First-principles data

With HSE06+D3, we obtain for La4H8BrCl3 (space group Pm) an energy of mixing from LaH2Br and LaH2Cl in the R-3m structure of 0.391 meV/atom.
With r2SCAN, we obtain for the (10-11) surface of PbMn2Cl6 (space group P-31m) (12.4 Å film) a magnetic moment of 1.11 μB per atom.
With HSE06+D3(BJ), we obtain for Ta substituting for Hf (site 1 of 3) in Hf3Ti2Se9Te (space group P3m1) (1 in 9) a density of states within about 0.4 eV of the Fermi level of 0.214 states/eV per atom.
Calculations on the (100) surface plane of Rb2CrCl4 (dirubidium chromium tetrachloride) (space group I4/mmm) (12.4 Å thick film) with r²SCAN+rVV10 yield a magnetic moment of 0.57 μB per atom.
Calculations on Nb2TiSiC4 (space group P3m1) with r2SCAN yield a density of states within about 0.4 eV of the Fermi level of 0.411 states/eV per atom.
Calculations on BaPd2SnSb (space group P4/nmm) with r2SCAN (remark: doubtful) yield a density of states within about 0.2 eV of the Fermi level of 0.463 states/eV per atom.
With r2SCAN, we obtain for selenium-site antimony (Sb_Se) (site 1 of 3) in wurtz-stannite MgCu2SiSe4 (1/16 substitution) a computed widest gap near the Fermi level of 0.819 eV and a computed gap between filled and empty levels of 0.000 eV.
Calculations on TiTaCo2Al4 (space group P4mm) with PET-OMat-S (machine-learned potential) yield a shear modulus (Hill average) of 73.54 GPa, a Young's modulus (Hill average) of 184.7 GPa, an elastic constant C11 of 207.3 GPa, an elastic constant C12 of 104.2 GPa, an elastic constant C13 of 78.74 GPa and an elastic constant C33 of 198.5 GPa.